First-principles data

a parallel bilayer of MoSi2N4 in AbBcBbA AbBcBbA stacking (under a vertical pressure of 2 GPa, sites lettered from the bottom, anions in capitals) was studied in r2SCAN+rVV10 (remark: not checked against measurements), where its energy (enthalpy) relative to AbBcBbA BcCaCcB stacking equals 104.85 meV per unit cell and its spacing of the atomic planes bounding the van der Waals gap equals 3.275 angstrom.